romarchite (SnO), nearest-neighbor Na_Sn–H_i pair, charge 0, C1 symmetry, local vibrational mode: the 3rd highest of 3, a bend or wag of H across its bond to O; RPBE at r2SCAN's lattice; harmonic wavenumber 744 cm-1
bare Ru(0001), band of the antisymmetric Ru-B stretch of B bonded to three Ru (the lower in wavenumber of 2 such; one mode per cell) at the reacting site after the step BH3 → BH2* + H*, 1.0 nm² cell; r2SCAN+rVV10 (remark: such values missed their lab check in r2SCAN+rVV10; the product may have lower forms); harmonic wavenumber 397 cm-1; harmonic wavenumber with D in place of H 369 cm-1
hydroxylated hexagonal La2O3(0001), with 10.0 OH per nm², band of the bend of OH bonded to three La (the 4th highest in wavenumber of 4 such; one mode per cell) at the reacting site before the step O-H* + HfCl4 → O-HfCl3* + HCl, 1.2 nm² cell; rev-vdW-DF2 (remark: such values missed their lab check in r2SCAN+rVV10; one of several forms of this termination); harmonic wavenumber 499 cm-1
(0001) face of beta-Si3N4 carrying 6.0 NH2 sites and 6.0 NH sites per nm², band of the antisymmetric N-H stretch of NH2 bonded to Si (one mode per cell) at the reacting site after the step Ru(dmbd)(CO)3 → Ru(dmbd)(CO)2* + CO (dmbd = 2,3-dimethylbutadiene), supercell cross-section 1.5 nm²; rev-vdW-DF2 (remark: such values missed their lab check in r2SCAN+rVV10; the product may have lower forms); harmonic wavenumber 3454 cm-1
α-cristobalite SiO2(101) with 4.9 single silanols per nm², band of the bend of OH bonded to Si (mixed with the Si-O stretch of OH bonded to Si; motion of the slab's own bonds; one mode per cell) at the reacting site before the step O-H* + Hf(MeCp)2Me(OMe) → O-Hf(MeCp)2(OMe)* + CH4, 1.6 nm² cell; PBEsol (remark: such values missed their lab check in r2SCAN+rVV10); harmonic wavenumber 991 cm-1
hexagonal GeO2, nearest-neighbor Si_Ge–Si_Ge pair, charge 0, C1 symmetry, local vibrational mode: the 11th highest of 16, in a phonon gap; r2SCAN (remark: its lab check passed, but had no case like this; may lie within the host's longitudinal optical band); harmonic wavenumber 629 cm-1
otherwise H-saturated Si(110) surface, gain peak (mostly the Si-H stretch of SiH bonded to three Si; the lower in wavenumber of 2 such) in the infrared difference spectrum (after less before, reacting groups only, field normal to the surface, 20 cm-1 line width) of the step Ga(CH3)3(g) → Ga(CH3)2* + CH3* (at two bonded surface atoms (bare Si and bare Si)), supercell cross-section 1.3 nm²; r2SCAN+rVV10 (remark: the product may have lower forms); harmonic wavenumber 2116 cm-1
4H-SiC, nearest-neighbor P_Si–V_Si pair, 4H polytype, charge -3, Cs symmetry, local vibrational mode: the 2nd highest of 3 found about its light atoms, mostly of atoms other than the defect's P, in a phonon gap; PBEsol at r2SCAN's lattice (remark: its lab check passed, but had no case like this; the defect has a further local mode, which wasn't calculated); harmonic wavenumber 699 cm-1
clean (110) surface of molybdenum, band of the scissor of CH2 bonded to C and three Mo (one mode per cell) at the reacting site before the step Et* → CH2=CH2* + H* (earlier: Et is adsorbed alone), supercell cross-section 1.1 nm²; PBEsol (remark: such values missed their lab check in r2SCAN+rVV10); harmonic wavenumber 1253 cm-1
TiN(111), with a full layer of O in the places of the next N, and H on one O in three, band of the skeletal bend at Ti bonded to three N and three O (mixed with the motion of the slab's own bonds; 4 modes per cell), 0.9 nm² cell; PBEsol (remark: such values missed their lab check in r2SCAN+rVV10; an idealized termination; less sure, as it couples to atoms that were held); harmonic wavenumber (intensity-weighted mean) 307 cm-1
amorphous InGaZnO4 surface with 6.9 OH groups per nm², band of the Ga-O stretch of OH bonded to Ga (mixed with the bend of OH bonded to two Zn; the lower in wavenumber of 2 such; 2 modes per cell) at the reacting site before the step O-H* + WF6 → O-WF5* + HF, supercell cross-section 1.2 nm²; rev-vdW-DF2 (remark: such values missed their lab check in r2SCAN+rVV10; one small patch, and a learned potential made the glass); harmonic wavenumber (intensity-weighted mean) 630 cm-1
hydroxylated α-Al2O3(0001) surface with 15.3 bridging OH groups per nm², band of the bend of OH bonded to two Al (the 2nd highest in wavenumber of 3 such; one mode per cell) at the reacting site after the step O-H* + SiPh(OMe)3 → O-SiPh(OMe)2* + MeOH, supercell cross-section 1.4 nm²; PBEsol (remark: such values missed their lab check in r2SCAN+rVV10; the product may have lower forms); harmonic wavenumber 882 cm-1
hydroxylated (-111) surface of monoclinic HfO2 with 2.3 terminal OH/nm² and 2.3 bridging OH/nm², band of the Hf-O stretch of O bonded to two Hf (one mode per cell) at the reacting site after the step O-H* + O-HfCl3* → (O)2HfCl2* + HCl (earlier: HfCl4 binds at O-H and loses Cl as HCl), supercell cross-section 1.3 nm²; rev-vdW-DF2 (remark: such values missed their lab check in r2SCAN+rVV10; the product may have lower forms; less sure, as it couples to atoms that were held); harmonic wavenumber 427 cm-1
monoclinic ZrO2 [P21/c, no. 14], nearest-neighbor N_O–N_O pair, charge +2, at a 3-fold site of O, C1 symmetry, local vibrational mode: the only one, mainly a stretch of N-N; r2SCAN (remark: its lab check passed, but had no case like this; the ground state's spin is unsure); harmonic wavenumber 1459 cm-1; harmonic wavenumber (¹⁵N in place of ¹⁴N at both of the defect's N) 1410 cm-1
otherwise H-covered Ge(001)-2×1, band of the symmetric stretch of H bonded to B and Ge (mixed with the antisymmetric stretch of H bonded to B and Ge; one mode per cell) at the reacting site after the step B2H6(g) → BH3* + BH3(g) (at the two atoms of one dimer (bare Ge and bare Ge)), 2.6 nm² cell; PBEsol (remark: the product may have lower forms); harmonic wavenumber 1389 cm-1
bare GaN(10-10) surface with no adsorbates, band of the antisymmetric C-H stretch of CH3 bonded to Si (the 3rd highest in wavenumber of 3 such; 2 modes per cell) at the reacting site after the step SiMe3(NMe2) → SiMe3* + NMe2*, supercell cross-section 1.0 nm²; PBEsol (remark: the product may have lower forms); harmonic wavenumber (intensity-weighted mean) 2971 cm-1